Calculations on Sr2IrO4 (I41/acd) with Meep, on r2SCAN yield a wire-grid extinction ratio at 248 nm of 13.3 dB and a wire-grid transmittance at 248 nm of 61 %.
With Meep, on r2SCAN, we obtain for La4N3H (#166) a wire-grid extinction ratio at 248 nm of 25.9 dB and a wire-grid transmittance at 248 nm of 47 %.
Calculations on Ba3Ir2O9 (#167) with Meep, on r2SCAN with the gap of HSE06 yield a wire-grid extinction ratio at 248 nm of 7.8 dB and a wire-grid transmittance at 248 nm of 64 %.
Calculations on Ti3Bi (#63) (gap: HSE06, wavelength: 248, period: 100, width: 30, height: 150) with Meep, on r2SCAN yield a wire-grid extinction ratio at 248 nm of 33.1 dB and a wire-grid transmittance at 248 nm of 47 %.
With Meep, on r2SCAN+U with the gap of HSE06, we obtain for Fe4O5 (#63) a wire-grid extinction ratio at 248 nm of 19.9 dB and a wire-grid transmittance at 248 nm of 51 %.
With Meep, on r2SCAN, we obtain for cubic perovskite SrFeO3 a wire-grid extinction ratio at 248 nm of 3.5 dB and a wire-grid transmittance at 248 nm of 56 %.
With Meep, on r2SCAN, we obtain for Bi (#229) a wire-grid extinction ratio at 248 nm of 13.3 dB and a wire-grid transmittance at 248 nm of 46 %.
With Meep, on r2SCAN, we obtain for Ag6BiF12 (#148) a wire-grid extinction ratio at 248 nm of 3.8 dB and a wire-grid transmittance at 248 nm of 73 %.
With Meep, on r2SCAN, we obtain for KHg12 (#204) a wire-grid extinction ratio at 248 nm of 12.4 dB and a wire-grid transmittance at 248 nm of 40 %.
With Meep, on r2SCAN+U with the gap of HSE06, we obtain for Mg3V4(PO4)6 (#2) a wire-grid extinction ratio at 248 nm of 2.8 dB and a wire-grid transmittance at 248 nm of 87 %.
Calculations on Nb4CN3 (R-3m) (gap: HSE06, wavelength: 248, period: 100, width: 30, height: 100) with Meep, on r2SCAN yield a wire-grid extinction ratio at 248 nm of 27.9 dB and a wire-grid transmittance at 248 nm of 54 %.
With Meep, on r2SCAN with the gap of HSE06, we obtain for Ca4Ru6O19 (#197) a wire-grid extinction ratio at 248 nm of 15.7 dB and a wire-grid transmittance at 248 nm of 51 %.
With Meep, on r2SCAN, we obtain for Fe7Co2 (#164) a wire-grid extinction ratio at 248 nm of 22.1 dB and a wire-grid transmittance at 248 nm of 52 %.
Calculations on BiRuO4 (#15) with Meep, on r2SCAN with the gap of HSE06 yield a wire-grid extinction ratio at 248 nm of 18.9 dB and a wire-grid transmittance at 248 nm of 51 %.
With Meep, on r2SCAN, we obtain for L12-ordered Cu3Ag a wire-grid extinction ratio at 248 nm of 18.0 dB and a wire-grid transmittance at 248 nm of 43 %.
Calculations on ScZrNi2Sn2 (#160) with Meep, on r2SCAN yield a wire-grid extinction ratio at 248 nm of 31.7 dB and a wire-grid transmittance at 248 nm of 49 %.
Calculations on Fe3B2 (#127) with Meep, on r2SCAN yield a wire-grid extinction ratio at 248 nm of 28.4 dB and a wire-grid transmittance at 248 nm of 45 %.
With Meep, on r2SCAN, we obtain for Pd2InSn2 (P4/mbm) a wire-grid extinction ratio at 248 nm of 23.6 dB and a wire-grid transmittance at 248 nm of 49 %.
Calculations on RbAu4Sn4 (#137) with Meep, on r2SCAN yield a wire-grid extinction ratio at 248 nm of 12.7 dB and a wire-grid transmittance at 248 nm of 38 %.
With Meep, on r2SCAN with the gap of HSE06, we obtain for CdI2-type SiS2 (P-3m1) a wire-grid extinction ratio at 248 nm of 9.6 dB and a wire-grid transmittance at 248 nm of 50 %.
With Meep, on r2SCAN+rVV10, we obtain for As3Se4 (#12) a wire-grid extinction ratio at 248 nm of 13.9 dB and a wire-grid transmittance at 248 nm of 45 %.
Calculations on Ba2Cd17 (#166) with Meep, on r2SCAN yield a wire-grid extinction ratio at 248 nm of 10.9 dB and a wire-grid transmittance at 248 nm of 41 %.
With Meep, on r2SCAN with the gap of HSE06, we obtain for Sr8Bi10O27 (R-3) a wire-grid extinction ratio at 248 nm of 16.1 dB and a wire-grid transmittance at 248 nm of 54 %.
Calculations on ZnNi2O4 (#88) (gap: own, wavelength: 248, period: 100, width: 30, height: 150) with Meep, on r2SCAN with the gap of VASP's r2SCAN yield a wire-grid extinction ratio at 248 nm of 22.7 dB and a wire-grid transmittance at 248 nm of 45 %.
With Meep, on r2SCAN+U with the gap of HSE06, we obtain for scheelite-type LiGdMo2O8 (#82) a wire-grid extinction ratio at 248 nm of 5.3 dB and a wire-grid transmittance at 248 nm of 81 %.
With Meep, on r2SCAN+U with the gap of HSE06, we obtain for Mg3Ni3MnO8 (#166) a wire-grid extinction ratio at 248 nm of 10.6 dB and a wire-grid transmittance at 248 nm of 66 %.
With Meep, on r2SCAN, we obtain for Zr4CN3 (#166) a wire-grid extinction ratio at 248 nm of 37.3 dB and a wire-grid transmittance at 248 nm of 42 %.
Calculations on Ca2RuIrO6 (#14) (gap: HSE06, wavelength: 248, period: 100, width: 30, height: 150) with Meep, on r2SCAN yield a wire-grid extinction ratio at 248 nm of 17.6 dB and a wire-grid transmittance at 248 nm of 51 %.
Calculations on Ba2LuO4 (#139) with Meep, on r2SCAN yield a wire-grid extinction ratio at 248 nm of 1.1 dB and a wire-grid transmittance at 248 nm of 96 %.
Calculations on Ho4PtCu3 (Pm) with Meep, on r2SCAN yield a wire-grid extinction ratio at 248 nm of 22.4 dB and a wire-grid transmittance at 248 nm of 45 %.
With Meep, on r2SCAN+rVV10, we obtain for Sc2SbS (#62) a wire-grid extinction ratio at 248 nm of 31.5 dB and a wire-grid transmittance at 248 nm of 44 %.
Calculations on Fe4CoAl2 (#166) with Meep, on r2SCAN yield a wire-grid extinction ratio at 248 nm of 23.4 dB and a wire-grid transmittance at 248 nm of 44 %.